Computed values

Task: estimate the ωB97M-V//ωB97X-D3(BJ) result for the electron-induced dipolar dissociation of gaseous SiH<sub>3</sub>(CF<sub>3</sub>) into H⁻ and rearranged SiH<sub>2</sub>(CF<sub>3</sub>)⁺ (remark: not checked against measurements).
Answer: thermodynamic energy threshold E<sub>thr</sub> at 0 K 9.81 eV

Q: What does ωB97M-V//ωB97X-D3(BJ) give for the dissociative attachment process e + ScH<sub>2</sub> → H + ScH⁻ in the gas phase (remark: not checked against measurements)?
A: The thermodynamic energy threshold E<sub>thr</sub> at 0 K is 2.11 eV.

Q: What does ωB97M-V//ωB97X-D3(BJ) give for the gas-phase dissociative electron attachment e⁻ + Te(SiMe3) → Te + SiMe3⁻ (remark: not checked against measurements)?
A: The thermodynamic energy threshold E<sub>thr</sub> at 0 K is 2.05 eV.

Task: estimate the r2SCAN-D4//ωB97X-D3(BJ) result for the gas-phase dissociative ionization e⁻ + thd → (CH3)3CCCHC(O)C(CH3)3 + O⁺ + 2 e⁻ (parent molecule: the neutral radical of the 2,2,6,6-tetramethyl-3,5-heptanedionato ligand) (remark: not checked against measurements).
Answer: thermodynamic energy threshold E<sub>thr</sub> at 0 K 19.07 eV

Q: What does B2GP-PLYP-D3(BJ)//ωB97X-D3(BJ) give for the gas-phase dissociative electron attachment e⁻ + borazine → H5B3N3⁻ (SMILES [B]1NBNBN1) + H (remark: not checked against measurements)?
A: The thermodynamic energy threshold E<sub>thr</sub> at 0 K is 4.39 eV.

Q: What does ωB97M-V//ωB97X-D3(BJ) give for the gas-phase dissociative electron attachment e⁻ + CuF(vtms) → Cu(vtms) + F⁻ (vtms: vinyltrimethylsilane) (remark: not checked against measurements)?
A: The thermodynamic energy threshold E<sub>thr</sub> at 0 K is 2.40 eV.

Q: What does B2GP-PLYP-D3(BJ)//ωB97X-D3(BJ) give for the gas-phase ion-pair formation e⁻ + SiH(OEt)2 → SiH(OEt)⁻ + OEt⁺ (rearranged) + e⁻ (remark: not checked against measurements)?
A: The thermodynamic energy threshold E<sub>thr</sub> at 0 K is 9.35 eV.

Q: What does PBE0-D3(BJ)//ωB97X-D3(BJ) give for the gas-phase dissociative electron attachment e⁻ + GeH3(OMe) → GeH3⁻ + OCH3 (remark: not checked against measurements)?
A: The thermodynamic energy threshold E<sub>thr</sub> at 0 K is 1.91 eV.

Task: estimate the r2SCAN-D4//ωB97X-D3(BJ) result for the gas-phase dissociative electron attachment e⁻ + SiH(NHMe) → SiH⁻ + NHMe (remark: not checked against measurements).
Answer: thermodynamic energy threshold E<sub>thr</sub> at 0 K 2.65 eV

Task: estimate the B2GP-PLYP-D3(BJ)//ωB97X-D3(BJ) result for the gas-phase dissociative ionization e⁻ + HfF3(NH3) → HfF2(NH3)⁺ + F + 2 e⁻ (remark: not checked against measurements).
Answer: thermodynamic energy threshold E<sub>thr</sub> at 0 K 12.65 eV

Q: What does B2GP-PLYP-D3(BJ)//ωB97X-D3(BJ) give for the gas-phase dissociative electron attachment e⁻ + WOF4(NHMe2) → WOF3(NHMe2) + F⁻ (remark: not checked against measurements)?
A: The thermodynamic energy threshold E<sub>thr</sub> at 0 K is 1.67 eV.

Task: estimate the ωB97M-V//ωB97X-D3(BJ) result for the gas-phase EI fragmentation pathway Ru(O<sub>2</sub>CH)<sub>3</sub> + e⁻ → [Ru(O<sub>2</sub>CH)<sub>2</sub>]⁺ + O<sub>2</sub>CH + 2e⁻ (remark: not checked against measurements).
Answer: thermodynamic energy threshold E<sub>thr</sub> at 0 K 12.02 eV